* BiPh3 adsorbed on α-cristobalite SiO2(101) with 4.9 single silanols per nm², adsorbed without dissociation, 0.61/nm²: r2SCAN+rVV10 closest nonbonded contact between adsorbate Bi and surface O 3.21 Å, largest change in bismuth-carbon bond length on adsorption 0.019 Å